Formula; Case; Method; Remark; Result
zinc-blende-structure ZnS(110), clean; "etch step *ZnBr + HBr(g) → *ZnBr-Br + H (on 1 S), where Br is shared with Zn (HBr splitting its H-Br bond; once the site has reacted with 1 HBr), in-plane supercell area: 1.22 nm2"; ωB97M-V//r2SCAN+rVV10; "not checked against measurements; a higher saddle may lie on the way; the saddle covers only a later part of the step"; "activation energy referenced to the starting configuration of the path 0.41 eV; transition state energy with respect to the separated reactants -0.49 eV"
gaseous GaH(OH)2; name: hydridodihydroxogallium; binary-encounter-Bethe (BEB) theory on G0W0 levels//ωB97X-D3(BJ); this method missed its lab check; peak value of the total electron ionisation cross-section Q_ion 7.41 Å²
aqueous Si–N cleavage in a silicon nitride cluster model (ring SiF2NH(SiH2NH)3, site SiF2-NH, etching species OH⁻); 1 M etchant, 3 more waters treated explicitly, associative channel, distinct from the lowest-lying path found; r2SCAN-D4/SMD//B3LYP-D4; "this method missed its lab check; ωB97M-V's Si-N barriers are far below those from measured etch rates"; maximum Gibbs energy rise from the reactants or any minimum to a later transition state at 25 °C 54.6 kJ mol⁻¹
cyclo[CH(SiI)CHCHCHCH]* → cyclo[CH(Si)CHCHCHCH]* + I* step on C54-TiSi2(131) (Si/Ti termination, axes a < b < c); -; harmonic transition-state theory on rev-vdW-DF2; this method missed its lab check on barriers; "log10 of the forward rate coefficient in s⁻¹ at 200 °C 8.9; log10 of the forward rate coefficient in s⁻¹ at 300 °C 9.5; log10 of the forward rate coefficient in s⁻¹ at 400 °C 9.9; base-10 logarithm of the per-site reverse rate constant in s⁻¹ at 300 °C and unit coverages 2.1"